Simulation summary

compound; symmetry; theory; result; measured
Li8N2Se; I41md; r²SCAN; "density 2.21 g/cm³; energy above competing phases -3 meV/atom; cohesive energy 2.96 eV/atom"; -
rubidium tetrachloromanganate(II) (Rb2MnCl4); I4/mmm; r²SCAN; "density 2.96 g/cm³; energy above competing phases -5 meV/atom; cohesive energy 3.44 eV/atom"; density = 2.96 g/cm³ (K2NiF4 type, pycnometry)
gamma′-NbCo3; -; r²SCAN; "density 9.43 g/cm³; energy above competing phases 61 meV/atom; cohesive energy 5.16 eV/atom; states at Fermi level 0.67 per eV per atom"; -
lithium barium phosphate (LiBaPO4); I-4; r²SCAN; "density 3.94 g/cm³; energy above competing phases 26 meV/atom; cohesive energy 5.53 eV/atom"; -
B4 Ba1 Os4; P4_2/n; r²SCAN; "density 13.09 g/cm³; energy above competing phases 73 meV/atom; cohesive energy 6.78 eV/atom; states at Fermi level 0.72 per eV per atom"; -
scheelite-type SrZnF4; -; GGA-PBE; "density 4.19 g/cm³; energy above competing phases -3 meV/atom; cohesive energy 4.34 eV/atom"; -
Co1 K3 O4; I-42m; r²SCAN; "density 2.77 g/cm³; energy above competing phases 69 meV/atom; cohesive energy 3.68 eV/atom"; -
Cs2MnF4; Pnma; r2SCAN+U; "density 4.18 g/cm³; energy above competing phases 93 meV/atom"; -